MnO2 (Fd-3m), double counting: following, kelvin: 600; PBEsol+DMFT at 600 K with no U on the anions, paramagnetic; paramagnetic DMFT band gap 1.8 eV; maximum persistent local moment μ_loc (one Cartesian component, paramagnetic DMFT) 2.9 Bohr magnetons; maximum DMFT instantaneous local moment √⟨m_z²⟩ 3.12 Bohr magnetons [experiment: MnO2 (β, P42/mnm): band gap 0.26 eV]